Formula	Space group	Theory	Heat of formation [eV/atom]
PtAg4Sn	C2/m	PET-OMat-S (machine-learned potential)	-0.06